[HISS] Cu_Ga near the a-SiO2/a-InGaZnO4 interface, 2.8 Å into the amorphous InGaZnO4 from interface 1 (remark: one site in one model; the glass itself may hold the carrier; involves a charge at which the stack's own anions bond to each other): transition level above valence band of amorphous InGaZnO4 (+2/+1) = 0.62 eV
[TASK] oxygen vacancy with incorporated sulfur near the interface between amorphous HfO2 and the amorphous InGaZnO4 beneath it, 0.0 Å into the amorphous HfO2 from interface 1 (remark: one site in one model; the defect moves or rebonds away from this site; includes a wider rearrangement of the stack; the same calculation in HSE06 missed its lab check): transition level above valence band of amorphous InGaZnO4 (+6/0) = 1.46 eV
[HISS] substitutional C on an O site with added H near the amorphous Al2O3/amorphous InGaZnO4 interface, 1.2 Å into the amorphous InGaZnO4 from interface 1 (remark: one site in one model; one charge is only metastable; the glass itself may hold the carrier; the passivant doesn't stay bonded at the defect; includes a wider rearrangement of the stack; the same calculation in HSE06 missed its lab check): transition level above valence band of amorphous InGaZnO4 (+3/+2) = 4.00 eV